compound & space group & system & functional & remark & result \\
\hline
molybdenum & Im$\bar{3}$m, no. 229 & brittle cleavage along a (100) sheet of Sc solutes occupying Mo lattice sites, 2.52 Sc per nm² or 1 per 4 primitive cells of the plane, neutral cell, cut between atomic planes 1.58 Å apart & r2SCAN & this method missed its lab check; r2SCAN probably overstates the clean faces' magnetism & segregation energy per Sc atom from the bulk to the relaxed fracture surface (negative for an embrittler) -1.58 eV; change in relaxed work of separation ΔW$_{sep}$/W$_{sep}$,0 relative to the pure crystal -9.3 % \\
gaseous MoF(NH2) & - & name: amidofluoromolybdenum & G0W0@ωB97X-D3(BJ)//ωB97X-D3(BJ) & not checked against measurements & ionisation energy of occupied level 1, counted from the highest, degenerate levels grouped 8.1 eV; ionisation energy of occupied level 2, counted from the highest, degenerate levels grouped 8.4 eV; ionisation energy of occupied level 3, counted from the highest, degenerate levels grouped 9.1 eV; ionisation energy of occupied level 4, counted from the highest, degenerate levels grouped 9.3 eV; ionisation energy of occupied level 5, counted from the highest, degenerate levels grouped 10.5 eV; ionisation energy of occupied level 6, counted from the highest, degenerate levels grouped 13.1 eV \\
ZrF$_4$ bulk & C2/c & etch reaction ZrF4(s) + 2 CF3COOH(g) → ZrF2(CF3COO)2(g) + 2 HF(g) & rev-vdW-DF2//r²SCAN+rVV10 & only r2SCAN+rVV10 has a lab check's verdict & ΔE$_{overall}$ per atom removed 2.45 eV \\
clean m-ZrO$_2$($\bar{1}$11) & - & P atom (in Cl2P; bonded to 2 Cl, and to O of the surface) of reacted PCl3 (split into Cl2P (on O and Zr) and Cl (on Zr)), coverage 0.75 per nm² & HSE06 ΔSCF on r²SCAN+rVV10 geometries & not checked against measurements; other products may be lower & P 2p3/2 XPS peak shift in binding energy, referenced to P with 3 bonded Cl neighbours in PCl$_3$ vapour -1.32 eV \\
a shorted capacitor of wurtzite Al0.67Sc0.33N (0001) on Ti-ended TiN(111) and under W(110) & - & 8 cation planes thick, ordered alloy with zigzag chains of the rarer cation, rock-salt TiN and bcc W strained to fit the film, abrupt single-domain model, at the bottom electrode & LDA on r²SCAN+rVV10 geometries & the same calculation in r2SCAN+rVV10 missed its lab check; the bottom electrode is strained by up to 5.6%; includes any change in the interface's bonding & n-type SBH difference between polarization states (away from minus toward the electrode) -0.96 eV \\
reaction Rh(C2H4)2Cp(g) + 5 HCOOH(g) → Rh(s) + 2 C2H4(g) + 10 CO(g) + 15/2 H2(g) & - & - & CCSD(T) with measured sublimation enthalpies & - & ΔH$_r$ at 298 K 6.71 eV \\
amorphous InGaZnO$_4$ quenched at 270 K/ps & - & O atom (bonded to 1 Ga and 3 Zn; to 1 Ga and 2 Zn without the defect; 3.19 Å from the defect) at an O vacancy with one H 4.0 Å away (charge +1; as H on metal; the missing O was bonded to 1 In and 2 Zn; the metals nearest to the vacant site are Zn at 1.8 Å, In at 2.2 Å, Zn at 2.3 Å, In at 2.8 Å and Ga at 3.1 Å) & HSE06 on r²SCAN geometries & such values missed their lab check; a learned potential made the glass; includes a lasting rearrangement of the glass & ¹⁷O quadrupolar coupling constant C_Q -3.91 MHz \\
Te-site-doped CdTe (F-43m) with 4.5×10²⁰ I atoms per cm³ (3.12% of that sublattice) & - & periodic array of neutral dopants, at the undoped r2SCAN+rVV10 lattice, no spin-orbit coupling & HSE06 on r²SCAN geometries & this method missed its lab check & theoretical change in E$_g$ on adding as many electrons to the undoped host in jellium -0.048 eV \\
SiF4 adsorbed on hydroxylated β-Ga2O3(010), with 5.8 terminal OH and 5.8 bridging OH per nm² & - & coverage 0.73 per nm², intact & ωB97M-V//r²SCAN+rVV10 & not checked against measurements; a bond of the surface opens & ΔE$_{ads}$ (negative means binding) -2.08 eV \\
N_O near the a-HfO$_2$/a-InGaZn$_4$O$_7$ interface & - & 0.8 Å into the amorphous InGaZn4O7 from interface 2, at a site bonded to 1 Hf + 1 In + 2 Zn & TASK & one site in one model; a metastable level in HSE06; includes a wider rearrangement of the stack; the same calculation in HSE06 missed its lab check & trap energy E$_T$ − E$_V$ for the +1/0 transition, with respect to the a-InGaZn$_4$O$_7$ valence band 1.00 eV \\
reaction H2O* + O* → 2 OH* on Ru/Si-terminated CsCl-type RuSi(110) precovered with 14.4 Si per nm² & - & 0.97 nm² cell & harmonic transition-state theory on rev-vdW-DF2 & this method missed its lab check on clean surfaces' barriers; the surface itself rearranges; an adsorbed state may be short-lived & log10 of the site-normalized backward rate constant in s⁻¹ at unit coverages, 300 °C 6.2 \\
monoclinic HfO2 & P21/c & vanadium (V, which isn't a vacancy) on Hf's site, charge 0, spin 1/2, about C1 symmetry, nucleus: O with 3 Hf at 2.14 to 2.25 Å and 1 V at 2.18 Å, 2.18 Å from the atom with the most spin & r²SCAN on HSE06 geometries & - & electric quadrupole interaction constant eQV_zz/h of O-17 -1.81 MHz; atomic spin population (Voronoi partitioning) 0.004 electrons \\
scandium mononitride & Fm$\bar{3}$m, no. 225 & in shear on (001) along [110], other stresses relaxed & PBEsol & not checked against measurements; in r2SCAN an instability sets in before the peak & engineering shear strain γ$_m$ corresponding to the stress maximum 24.5 % \\
silicon vacancy close to the Si(111)/SiO$_2$ interface & - & 3.8 Å into the Si from interface 2, at a site bonded to 4 Si & HISS & one site in one model; one charge is only metastable; a nearby site is lower; a lower state of another sort isn't counted; includes a wider rearrangement of the stack; the defect moves or rebonds away from this site; the same calculation in HSE06 missed its lab check & thermodynamic transition level ε(+1/0) relative to the Si valence band maximum -0.20 eV; thermodynamic transition level ε(0/-1) relative to the Si valence band maximum 1.48 eV \\
OH-terminated amorphous SiO$_2$ (4.1 OH nm⁻²) & - & band of the Si-O stretch of OH bonded to Si (mixed with the antisymmetric Si-O stretch of O bonded to two Si; the lower in wavenumber of 2 such; 2 modes per cell) at the reacting site after the step O-H* + O-SiMe2(NMe2)* → (O)2SiMe2* + HNMe2 (earlier: SiMe2(NMe2)2 binds at O-H and loses NMe2 as HNMe2), 1.5 nm² cell & rev-vdW-DF2 & such values missed their lab check in r2SCAN+rVV10; one small patch, and a learned potential made the glass; the product may have lower forms & intensity-weighted band center in the harmonic approximation 954 1/cm \\
reaction Ir(CH2CHCHCH2)(Cp)* → Ir(CH2CHCHCH)(Cp)* + H* on Ir(100) & - & - & harmonic transition-state theory on RPBE//rev-vdW-DF2 & - & log10 of the site-normalized backward rate constant in s⁻¹ at unit coverages, 300 °C -20.8; log10 of the reaction probability per incident gas molecule at 300 °C -11.9 \\
GaN(10-10), with one OH on each top Ga and one H on each top N, after replacing 4.1 OH per nm² by Br & - & 0.99 nm² cell & HSE06//r²SCAN+rVV10 & - & vacuum level shift relative to the unmodified surface, referenced to the electrostatic potential deep in the slab 0.78 eV \\
bare Cu(111) surface & - & band of the bend of CH bonded to two C and Ru (mixed with the skeletal bend at CH bonded to two C and Cu; bend of CH bonded to two C and Cu; the 6th highest in wavenumber of 6 such; 6 modes per cell) at the reacting site after the step RuCp2 → Ru(C5H5)* + C5H5*, 0.9 nm² cell & PBEsol & such values missed their lab check in r2SCAN+rVV10; the product may have lower forms & intensity-weighted band center in the harmonic approximation 773 1/cm \\
bare wurtzite ZnO(10-10) & - & ordered monolayer of the sulfonic acid C6H6O3S (R-SO3H → RSO3* + H*, R = phenyl, H* on a surface anion) & r²SCAN+rVV10 on rev-vdW-DF2 geometries & this kind of calculation missed its lab check & surface coverage that minimizes the energy per molecule (out of 2.39, 2.98 and 3.98) 2.39 molecules/nm² \\
Si$_3$N$_4$ on polar Al$_{0.25}$Ga$_{0.75}$N surfaces & - & Ga atom (bonded to 3 N at 1.85 to 1.99 Å; 1.9 Å from the defect's centre; 1.4 Å into the Al0.25Ga0.75N from the interface at the N face (000-1) of Al0.25Ga0.75N) at an N vacancy (charge +1; 0.8 Å into the Al0.25Ga0.75N from the interface at the N face (000-1) of Al0.25Ga0.75N) in a stack & r²SCAN ΔSCF on HSE06 geometries & atoms' shifts narrowly missed their lab check; one small model of the interface & change in the same atom's Ga 2p binding energy on introducing the defect 0.48 eV \\
Cl-covered Si(100)-p(2×1) with all dimers doubly occupied (one Cl per dimer Si) & - & B atom (in BH3; bonded to 3 H, and to 2 Si of the surface) of reacted BH3 (inserted into a surface Si-Si bond), coverage 0.85 per nm² & r²SCAN ΔSCF on r²SCAN+rVV10 geometries & its lab check passed, but had no case like this; other products may be lower & B 1s binding energy (referenced to the vacuum level of the adsorbate-free surface, calibrated to one measured line) 193.77 eV \\
alpha-quartz germanium oxide & P3$_1$21, no. 152 & complex formed by Si at the Ge position and Si at the Ge position, charge 0, C1 symmetry, local vibrational mode: the 3rd highest of 16 & PBEsol at r²SCAN's lattice & its lab check passed, but had no case like this; may lie within the host's longitudinal optical band & vibrational frequency in the harmonic approximation 1003 1/cm \\
an extra Zr atom in hydrogenated amorphous silicon nitride (SiN:H) with 20% H & - & Fermi level at mid-gap & HSE06 on r²SCAN geometries & not checked against measurements; the glass is a bond-switching model; no lower charge was tried; the guest binds to a flaw of the glass in some cells & thermodynamically stable charge state 0.00 e \\
HfO$_2$ with an interfacial layer of SiO$_2$ on Si$_{0.75}$Ge$_{0.25}$(001) strained to match silicon & - & Si atom (bonded to 1 H at 1.49 Å, 2 O at 1.63 Å and 1 Ge at 2.46 Å; bonded to the added H; 0.5 Å into the amorphous SiO2 from the Si0.75Ge0.25/SiO2 interface at the channel's upper face) at interstitial H (charge 0; spin moment 1 μB; 1.4 Å into the amorphous SiO2 from the Si0.75Ge0.25/SiO2 interface at the channel's upper face) in a stack & HSE06 ΔSCF & atoms' shifts narrowly missed their lab check; one small model of the interface; the alloy is an ordered stand-in; the mean of any spin-split line; the frozen core made Si's shifts 12% too large in test molecules & change in the same atom's Si 2p binding energy on introducing the defect 0.14 eV \\